* monoclinic Nb2Ta2AsP3 (space group Cm, no. 8): PET-OMat-S (machine-learned potential) energy of mixing from Nb4AsP3 and Ta4AsP3 in the Cm structure 2.293 meV/atom